At the EAM (force field) level, the PdCo2Fe2(101) surface (space group I4/mmm) (film 10.9 angstroms in thickness) shows an E_surf of 1.94 J/m².

According to hybrid DFT (HSE06), Sn8La2Mg (space group P4/mmm) has an electronic DOS in a window of about ±0.4 eV centered on the Fermi energy of 0.459 states/eV per atom.

According to LAK, Pb(Bi) (site 2 of 2) in ordered BiOCl0.5Br0.5 (space group P4mm) (1 out of 8) (remark: doubtful: it includes the strain energy of another functional's geometry) has a substitutional energy of 0.97 eV.

According to hybrid DFT (HSE06), Mn(Cr) (site 2 of 2) in ordered CrW0.5Mo0.5C2 (space group Pmm2) (1 out of 8) has an electronic DOS in a window of about ±0.4 eV centered on the Fermi energy of 0.166 states/eV per atom.